DFT results

formula & space group & case & theory & remark & highest Γ-point phonon frequency [1/cm] \\
\hline
hexagonal LuCuSi & P63mc & +2% biaxial strain in the (0001) plane & DFT-HSE06 & without LO-TO splitting & 295 \\
rhombohedral B2PSb & R3m & +1% uniaxial strain along [11-20] & DFT-PBEsol & doubtful: differences from other cells or methods may come from unequal k-meshes, smearings or other settings; without LO-TO splitting & 773 \\
tetragonal ordered In0.4Al0.6P & I-4m2 & - & GFN1-xTB (tight binding) & without LO-TO splitting & 386 \\
orthorhombic InGaPSb & Pmm2 & - & vdW-DF2 & without LO-TO splitting & 274 \\